Calculated properties

a t-Hf0.5Zr0.5O2 (001) slab in vacuum (P42/nmc, 6 cation layers) (indexed on a 3.6 × 3.6 × 5.2 Å cell, Hf and Zr in alternate planes, with 4 H2O taken up on each face per 26 Å² cell) was studied in HSE06 on r2SCAN+rVV10 geometries (remark: not checked against measurements; the film left that phase as it relaxed, and what it became depends on the search; some molecules are loosely bound and turn easily; sensitive to the arrangement of H; the k-mesh can miss a band edge), where its ionisation energy (mean of both faces) equals 8.04 eV, its electron affinity (mean of both faces) equals 2.21 eV and its theoretical band gap (counting any surface states) equals 5.8 eV.
a freestanding (100)-oriented HfO2 thin film 6 cation layers thick, cut from the ferroelectric orthorhombic Pca2_1 phase (polar axis c, 2×1 cell, bare) was studied in HSE06 on r2SCAN+rVV10 geometries (remark: this method missed its lab check; the k-mesh can miss a band edge), where its ionisation energy (from the bulk band edge, mean of both faces) equals 8.79 eV.
Within HSE06 on r2SCAN+rVV10 geometries, a free-standing (001) film of 6 cation layers cut from monoclinic (P21/c) ZrO2 (with 1 H2O taken up on each face per 27 Å² cell) (remark: not checked against measurements; sensitive to the arrangement of H; the k-mesh can miss a band edge) is found to have an ionisation energy (mean of both faces) of 7.83 eV, an electron affinity (mean of both faces) of 2.49 eV and a theoretical band gap (counting any surface states) of 5.3 eV.